DFT results

| crystal | case | theory | remark | ¹¹⁵In quadrupolar coupling constant C_Q [MHz] |
|---|---|---|---|---|
| amorphous InGaZnO4 | In atom (bonded to 5 O at 2.06 to 2.25 Å), defect-free, quenched sample 4 | HSE06 on r2SCAN geometries | such values missed their lab check, which had only other elements; a learned potential made the glass | -183 |